Computed values

Within rev-vdW-DF2, AlB5N6 (Amm2) (at 8 GPa) is found to have a longest distance from Al to its first shell of neighbours of 1.712 Å and a change in volume of -13.18 %. Li4AlGa3O8 (P1) ((001) in-plane biaxial strain of -1.2%) was studied in r²SCAN, where its longest distance from Al to its first shell of neighbours equals 1.770 Å and its strain normal to the (001) plane equals 1.051 %. AlB2N2P (Imm2) (-1.2% biaxial strain in the (001) plane) was studied in PBEsol, where its longest distance from Al to its first shell of neighbours equals 1.860 Å and its strain normal to the (001) plane equals 0.384 %. Ga6AlSb7 (Imm2) was studied in r²SCAN, where its longest distance from Al to its first shell of neighbours equals 2.675 Å.